orthorhombic Zn2CdO3 (Imm2) was studied in PBEsol, where its maximum first-shell Zn–neighbour separation r_max equals 1.980 angstrom.
Within LDA, hexagonal Zr4GeAlC2 (P-6m2) (remark: doubtful: it includes the strain energy of another functional's geometry) is found to have a ΔE_f of -0.81 eV per atom.
cubic cobalt ferrite (Fd-3m) was studied in LAK (remark: doubtful: the cell isn't fully relaxed), where its electronic DOS in a window of about ±0.4 eV centered on the Fermi energy equals 0.785 states/eV per atom, its degree of spin polarisation around E_F equals -99.95 % and its max. atomic spin moment m_s equals 4.104 μ_B.
Within PBE0, monoclinic ordered CdS0.75Se0.25 (Pm) is found to have a calculated minimum direct band gap of 2.470 eV.